* potassium metaborate (R-3c): r2SCAN meta-GGA density 2.40 g/cm³, energy above competing phases -49 meV/atom, cohesive energy 5.65 eV/atom [experiment: density = 2.3 g/cm³ (298 K)]
* PtTe (P63/mmc): DFT (PBEsol) density 12.52 g/cm³, energy above competing phases 131 meV/atom, states at Fermi level 0.58 per eV per atom
* Cd2GeTe4 (I-4): r2SCAN+rVV10 density 5.84 g/cm³, energy above competing phases 5 meV/atom, cohesive energy 2.70 eV/atom
* Fe3MnO5 (Cmcm): r2SCAN+U density 5.45 g/cm³, energy above competing phases 52 meV/atom
* HfMo3O8 (P3m1): r2SCAN meta-GGA density 7.18 g/cm³, energy above competing phases 35 meV/atom, cohesive energy 6.33 eV/atom
* bismuth sulphide (C2/m): r2SCAN+D4 density 6.24 g/cm³, energy above competing phases 57 meV/atom [experiment: Bi2S3 (Pnma): density = 7 g/cm³]
* CoMoTeO6 (P21212): r2SCAN+U+rVV10 density 5.44 g/cm³, energy above competing phases 12 meV/atom
* B2MoS4 (P-6m2): r2SCAN+rVV10 density 3.75 g/cm³, energy above competing phases 21 meV/atom, cohesive energy 5.10 eV/atom
* zirconium(II) iodide (P63/mmc): r2SCAN+rVV10 density 6.15 g/cm³, energy above competing phases 27 meV/atom, cohesive energy 3.98 eV/atom
* orthorhombic SiS2 (Ibam): r2SCAN+rVV10 density 2.10 g/cm³, energy above competing phases 7 meV/atom, cohesive energy 4.40 eV/atom [experiment: density = 2020 kg/m³, or 2.02 g/cm³ (298 K), cohesive energy = 4.21 eV per atom (heats of formation)]
* Li5Si2B12 (C2): r2SCAN meta-GGA density 1.87 g/cm³, energy above competing phases 38 meV/atom, cohesive energy 5.03 eV/atom, states at Fermi level 0.04 per eV per atom
* L21 Fe2SnTi: r2SCAN meta-GGA density 8.01 g/cm³, energy above competing phases 69 meV/atom, cohesive energy 4.43 eV/atom, states at Fermi level 0.55 per eV per atom
* barium dioxide (Pnnm): r2SCAN meta-GGA density 5.19 g/cm³, energy above competing phases 68 meV/atom, cohesive energy 4.59 eV/atom [experiment: BaO2 (tetragonal, I4/mmm): density = 5.43 g/cm³]
* CaMg2P2 (P-3m1): r2SCAN meta-GGA density 2.32 g/cm³, energy above competing phases -109 meV/atom, cohesive energy 3.60 eV/atom
* B4K6Nb3O24Ta3 (P-62m): r2SCAN meta-GGA density 4.69 g/cm³, cohesive energy 6.34 eV/atom
* DyScSe3 (Pnma): r2SCANh density 6.12 g/cm³, energy above competing phases 22 meV/atom
* Au3HPd (R-3m): r2SCAN meta-GGA density 16.22 g/cm³, energy above competing phases 32 meV/atom, states at Fermi level 0.25 per eV per atom
* Fe25Ge12Ti11 (P4/mmm): r2SCAN meta-GGA density 8.23 g/cm³, energy above competing phases 118 meV/atom, cohesive energy 4.72 eV/atom, states at Fermi level 0.14 per eV per atom
* F12Ga3MgNa2 (P-1): r2SCAN meta-GGA density 3.70 g/cm³, cohesive energy 4.20 eV/atom, states at Fermi level 0.094 per eV per atom
* In2Se2Te3 (Cc): r2SCAN meta-GGA density 5.32 g/cm³, energy above competing phases 61 meV/atom, cohesive energy 2.76 eV/atom
* InO (I4/mmm): r2SCAN meta-GGA density 5.96 g/cm³, cohesive energy 4.17 eV/atom
* C2MoTi (I41/amd): r2SCAN meta-GGA density 6.86 g/cm³, energy above competing phases 125 meV/atom, cohesive energy 6.89 eV/atom, states at Fermi level 0.46 per eV per atom
* AuGaO2 (R-3m): r2SCAN meta-GGA density 10.31 g/cm³, energy above competing phases 3 meV/atom, cohesive energy 4.32 eV/atom
* AuGa2Ir8Si7Ta9 (I-4m2): r2SCAN meta-GGA density 12.99 g/cm³, energy above competing phases 50 meV/atom, cohesive energy 7.04 eV/atom